Calculated properties

* chalcopyrite AgGaS$_{2}$, space group Cc before optimization: PBEsol calculated smallest valence-to-conduction band gap at the same k-point 0.954 eV; vs expt.: band gap 2.73 eV (chalcopyrite, 300 K)
* tetragonal YSc$_{2}$N$_{3}$ in I4/mmm, tetragonal, +1.6% equibiaxial strain in (001): HSEsol calculated smallest valence-to-conduction band gap at the same k-point 1.313 eV
* MgInSe2I in P2/m: PBE+rVV10L calculated smallest valence-to-conduction band gap at the same k-point 0.820 eV
* trigonal ordered Ga$_{0.875}$Al$_{0.125}$P in P3m1, trigonal, -3% equibiaxial strain in (0001): PBE calculated smallest valence-to-conduction band gap at the same k-point 1.955 eV